Calculated properties

the N_O defect in a-In-Zn-O (In/Zn = 1/5) (site mean) was studied in hybrid DFT (HSE06) (remark: a learned potential made the glass; not checked against measurements, and a related check on crystals missed), where its E(1+/1−) - E_VBM equals 1.46 eV.